Computed values

Crystal  Space group  Case  Method  Remark  Result
cubic CoPTe  P2$_{1}$3, no. 198  -  r2SCAN+rVV10  -  m$_{e}$* 2.61 m0
Cu2CdSnSe2Te2  Fmm2  Cl substituting for Te, 1 in 8  PBEsol  -  electronic DOS in a window of about ±0.4 eV centered on the Fermi energy 0.310 states/eV per atom
hexagonal CuKS  P6$_{3}$/mmc, no. 194  neutral K vacancy defect (Vac$_{K}$), 24 atoms per supercell  r2SCAN  doubtful  net spin magnetization integrated over the cell 0.500 Bohr magnetons; largest on-site spin moment 0.038 Bohr magnetons
L12 SnNi$_{3}$  Pm$\bar{3}$m, no. 221  Pb dopant on a Sn site (Pb$_{Sn}$), 1 of 8 replaced  PET-MAD-S 1.6 (machine-learned potential)  -  ΔE$_{sub}$ 1.34 eV
monoclinic ZnMg$_{3}$Hg$_{2}$SSe$_{5}$  Cm, no. 8  -  r2SCAN  -  atomic volume 26.1 A^3/atom
cubic AlFe$_{3}$  Fm$\bar{3}$m, no. 225  Pt dopant on a Fe site (Pt$_{Fe}$) (next to 4 Al and 4 Fe), doped with 8.33% platinum  PBEsol  -  electronic DOS in a window of about ±0.4 eV centered on the Fermi energy 0.843 states/eV per atom; electron spin polarization in an energy window around E$_{F}$ -23.97 %; net spin magnetization integrated over the cell 21.88 Bohr magnetons; largest on-site spin moment 2.412 Bohr magnetons
FeP4  C2221  (110) surface, 8.9 Å film  HSE06  -  electron affinity 4.17 eV
delafossite AlCuO$_{2}$  R$\bar{3}$m, no. 166  Ta dopant on a Cu site (Ta$_{Cu}$), doped with 25% tantalum  PBEsol+SOC  doubtful: the moment doesn't fit the electron count, so bands are partly filled on this k-mesh  net spin magnetization integrated over the cell 1.271 Bohr magnetons; largest on-site spin moment 0.530 Bohr magnetons; magnitude of the largest atomic orbital magnetic moment 0.041 Bohr magnetons
tetragonal VNa$_{2}$KSe$_{4}$  I$\bar{4}$2m, no. 121  -  HSE06  -  atomic volume 29.9 A^3/atom
monoclinic ZrHfS$_{2}$Se$_{2}$  P2$_{1}$/m, no. 11  2D sheet, 1-layer  HSE06+D3  -  cleavage energy E$_{cl}$ 0.23 J/m²
orthorhombic Ti$_{3}$Zr$_{2}$N$_{5}$  Immm, no. 71  -  HISS  -  electronic DOS in a window of about ±0.2 eV centered on the Fermi energy 0.324 states/eV per atom
Ni$_{2}$Mo  -  thin film exposing the (001) face, approx. thickness 11 Å, Pt instead of the outermost Ni  r2SCAN  -  electronic DOS in a window of about ±0.2 eV centered on the Fermi energy 0.791 states/eV per atom
trigonal Mn$_{6}$CN$_{2}$  P$\bar{3}$1m, no. 162  -  PBEsol  -  aggregate shear-wave velocity V$_{S}$ 3.870 km/s; elastic Debye temperature θ$_{D}$ 612.3 K
Co3Pt5  P4/mmm  (110) surface, 7.6 Å film  BEEF-vdW  -  net magnetization 0.97 μ_B/atom
trigonal Mo$_{3}$TaS$_{7}$Se  P3m1, no. 156  -  LDA  -  electronic DOS in a window of about ±0.4 eV centered on the Fermi energy 0.194 states/eV per atom
orthorhombic Cd$_{6}$Se$_{4}$TeS  C222, no. 21  -  PET-OMat-S (machine-learned potential)  -  incompressibility 44 GPa
trigonal PdPt$_{2}$LaSi$_{2}$(10$\bar{1}$0) slab  P$\bar{3}$m1, no. 164  10.9 Å thick film  r2SCAN  -  electronic DOS in a window of about ±0.2 eV centered on the Fermi energy 0.431 states/eV per atom
rhombohedral Sn$_{4}$ZnCo$_{2}$(10$\bar{1}$1) slab  R$\bar{3}$m, no. 166  10.8 Å thick film  BLYP  -  workfunction 3.86 eV
tetragonal SrB$_{2}$C$_{2}$  I4/mcm, no. 140  -  PBEsol  doubtful: the gap is so narrow that the bands may be inverted  m$_{e}$* 0.79 m0
monoclinic Ti$_{2}$ZrCaO$_{7}$  C2, no. 5  P dopant on an O site (P$_{O}$) (site 3 of 4), 1 of 21 replaced  HSE06  -  average of the 2 shortest interatomic distances from the doping site 2.510 Å; lattice volume change on a per-atom basis 2.415 %
FePd5  -  (010) film, about 11 Å thick, with Pt for the outermost Pd  HSE06  -  computed band gap E$_{g}$ 0.00 eV
monoclinic Zn$_{5}$Mg$_{2}$O$_{7}$  Cm, no. 8  neutral O vacancy defect (Vac$_{O}$) (site 4 of 7), 28-atom simulation cell, with respect to the elemental phases  r2SCAN  -  energy of formation 4.61 eV
monoclinic Pb$_{6}$Se$_{5}$(010) slab  C2/m, no. 12  19.0 Å thick film  PBEsol  -  workfunction 4.31 eV
YGaAl6N8  P-42m  neutral N vacancy (next to 3 Al and 1 Y), 32-atom cell, from the pure elements  HSE06  doubtful: it includes the strain energy of another functional's geometry  energy of formation 4.66 eV